DFT results

Al₄CuIr₂ (space group R-3m), biaxially strained by +1.5% in the (0001) plane, cell otherwise fixed / optB88-vdW / density of electronic states g(E) within roughly 0.2 eV on either side of the Fermi level 0.260 states/eV per atom
AlCu₂Ga₅La₂ (space group Amm2) / HSE06 (remark: doubtful: it includes the strain energy of another functional's geometry) / E_form -0.59 eV atom⁻¹
Ba2SrSb2 (space group P-3m1) / HSE12 / calculated minimum direct band gap 1.269 eV / direction-averaged hole mass mh (harmonic mean) 0.312 mₑ
Ag₄S₂SiSnTe₄ (space group Cm), +3.6% strain applied along the [010] axis / HSE06 / lattice parameter a 7.358 Å / cell parameter along the b axis 13.86 Å / cell length c 6.823 Å / crystallographic density Dx 5.506 g/cm³ / mean nearest-neighbor separation 2.501 Å / d_min(Si–first shell) 2.184 Å
Al₃C₃Sc (space group P6₃/mmc) / PET-OMat-S (machine-learned potential) / E_form -0.41 eV atom⁻¹
NiGe (space group Pm-3m) / PBEsol / crystallographic density Dx 8.670 g/cm³ / mean nearest-neighbor separation 2.537 Å / lattice parameter a 2.930 Å / average of the 12 shortest interatomic distances from the Ge site 2.668 Å
Pt₃Se₅Te₃Zr (space group P3m1), +0.75% shear deformation between [11-20] and [1-100] / HSE06 / density of electronic states g(E) within roughly 0.4 eV on either side of the Fermi level 0.211 states/eV per atom
AsCsKNa (space group P-3m1), at the lattice parameters of CsKNaP / SevenNet-l3i5 (machine-learned potential) / bulk modulus B 20 GPa
Sn6GeSi5 (space group P3m1), +0.75% biaxial strain in the (11-20) plane / r2SCAN / out-of-plane strain normal to (11-20) -0.513 %
YCoGa5 (space group P4/mmm), +2.25% biaxial strain in the (001) plane, other dimensions held / MACE-MPA-0 (machine-learned potential) / E(ε) − E(0) 10.50 meV atom⁻¹ / mean biaxial stress (tension positive) 4.026 GPa
LiMoOP (space group Pmma), (100) in-plane biaxial strain of -1.2% / r2SCAN / density of electronic states g(E) within roughly 0.2 eV on either side of the Fermi level 0.580 states/eV per atom / E(ε) − E(0) 2.780 meV atom⁻¹ / mean biaxial stress (tension positive) -2.254 GPa
GeIBr (space group C2/m) / LDA / mean atomic volume 30.6 Å³ per atom